Calculated properties

Crystal	Space group	System	Method	Result
Ba2PN3	P-1, triclinic	-	r2SCAN	static permittivity 22.1
gallogermanate bromide sodalite (Ga3Na4Ge3O12Br)	-	at 300 K	r2SCAN	frequency below which heat is carried in 100 nm grains (50%) 44 cm-1; frequency below which heat is carried in 100 nm grains (90%) 140 cm-1
Pu3BiNa4S8	R-3m, rhombohedral	-	r2SCAN	vibrational free energy (50 K) 29 meV/atom; vibrational free energy (100 K) 24 meV/atom; vibrational free energy (200 K) 4 meV/atom; vibrational free energy (298 K) -27 meV/atom; vibrational free energy (600 K) -167 meV/atom; vibrational free energy (1000 K) -411 meV/atom
Al2CS	P-4m2, tetragonal	electrons as charge carriers	HSE06 + SOC	highest power factor over relaxation time (300 K) 2.1 ×10¹⁰ W/(m K² s); highest power factor over relaxation time (600 K) 5.9 ×10¹⁰ W/(m K² s); highest power factor over relaxation time (900 K) 11 ×10¹⁰ W/(m K² s)
TiSc4N4	I4/m, tetragonal	-	r2SCAN	energy of formation -1.88 eV/atom
orthorhombic GeS2	Fdd2	electrons	HSE06 + SOC	Seebeck coefficient at 300 K (doping 1e+18 per cm³) -621 μV/K; Seebeck coefficient at 300 K (doping 1e+19 per cm³) -423 μV/K; Seebeck coefficient at 300 K (doping 1e+20 per cm³) -229 μV/K; Seebeck coefficient at 300 K (doping 1e+21 per cm³) -66 μV/K
Cu2GaAlS4	I-42m	electrons	r2SCAN + SOC	Seebeck coefficient at 900 K (doping 1e+18 per cm³) -493 μV/K; Seebeck coefficient at 900 K (doping 1e+19 per cm³) -302 μV/K; Seebeck coefficient at 900 K (doping 1e+20 per cm³) -160 μV/K
Ba2UO10P2	P-1, triclinic	-	r2SCAN	rms displacement at 298 K (Ba, a) 0.093 Å; rms displacement at 298 K (Ba, b) 0.102 Å; rms displacement at 298 K (Ba, c) 0.116 Å; rms displacement at 298 K (U, a) 0.082 Å; rms displacement at 298 K (U, b) 0.090 Å; rms displacement at 298 K (U, c) 0.089 Å
TmPS	Pnma, orthorhombic	at 300 K	r2SCAN	frequency below which heat is carried in 100 nm grains (50%) 84 cm-1; frequency below which heat is carried in 100 nm grains (90%) 203 cm-1
SnP2Se6	R3	at 600 K	r2SCAN+rVV10	cubic forces at classical thermal displacements percent of harmonic 24; four phonon percent of heat carrying phonons scattering 12; tunnelling percent of conductivity 10
tetragonal WMgSr2O6	-	mobile holes (h⁺)	HSE06 + SOC	Seebeck coefficient at 900 K (doping 1e+18 per cm³) 844 μV/K; Seebeck coefficient at 900 K (doping 1e+19 per cm³) 646 μV/K; Seebeck coefficient at 900 K (doping 1e+20 per cm³) 448 μV/K; Seebeck coefficient at 900 K (doping 1e+21 per cm³) 250 μV/K
chalcopyrite GaAgSe2	I-42d, tetragonal	-	r2SCAN+rVV10	spontaneous polarisation 0.0 μC/cm²